Simulation summary

When gaseous TaOI2 (name: diiodooxotantalum) is calculated with ωB97X-D3(BJ), the Ta-O distance is 1.697 Å, the Ta-I distance (center to ligand) is 2.619 Å, the I-Ta-I angle is 131 degrees and the I-Ta-O angle is 114 degrees. When gaseous TaO2F⁻ (doublet, anion of: fluorodioxotantalum) is calculated with ωB97X-D3(BJ), the Ta-O distance (center to ligand) is 1.768 Å, the Ta-F distance is 1.953 Å, the F-Ta-O angle is 116 degrees and the O-Ta-O angle is 112 degrees. When gaseous TaO(NH2)3 is calculated with PBE0-D3(BJ) (remark: a structure keeps a stray imaginary mode), the Ta-O distance (centre to ligand) is 1.712 Å, the Ta-N distance (centre to ligand) is 1.983 Å, the intrinsic atomic orbital charge on the central Ta is 1.63 e and the Bader charge on the central Ta is 2.70 e. We ran ωB97X-D3(BJ) on gaseous Ta(O)H2⁺ (singlet, cation of: dihydridooxotantalum) and found that its Ta-O distance is 1.659 Å, its Ta-H distance (center to ligand) is 1.733 Å, its H-Ta-H angle is 101 degrees and its H-Ta-O angle is 98 degrees. We ran ωB97X-D3(BJ) on gaseous TaOCl2⁻ (singlet, anion of: dichlorooxotantalum) and found that its Ta-O distance is 1.722 Å, its Ta-Cl distance (center to ligand) is 2.352 Å, its Cl-Ta-Cl angle is 136 degrees and its Cl-Ta-O angle is 112 degrees. We ran ωB97X-D3(BJ) on the gas-phase protolysis TaF5 + CH3CH(CH3)OH → Ta(CH3CH(CH3)O)F4 + HF and found that its Ta-O distance (new bond in the first product) is 1.83 Å, its Ta-O Mayer bond order (new bond in the first product) is 1.23, its Hirshfeld charge on the Ta in the first product is 0.96 e, its H-F distance (new bond in the second product) is 0.93 Å and its H-F Mayer bond order (new bond in the second product) is 0.97. When the third saddle point along the reaction coordinate for Ta–O cleavage by H$_2$PO$_4$⁻ in water (Ta$_2$O$_5$ modeled as a TaO(OH)$_2$-OTaO(OH)$_2$ cluster) (3 further explicit waters, etchant at 1 mol/L, a path on which the metal first binds the new group; at this point: Ta-O breaks) is calculated with B3LYP-D4/C-PCM, the Ta-O distance (bond to the leaving group) is 3.288 Å and the magnitude of the imaginary frequency is 68 cm-1.